Cs2PaI4Br2 (C2/m, No. 12) by r²SCAN+rVV10 => occupied I 5p band center relative to the valence band maximum -2.67 eV, n(Br 4p) per atom summed over filled states 5.3, occupied Br 4p band center relative to the valence band maximum -3.34 eV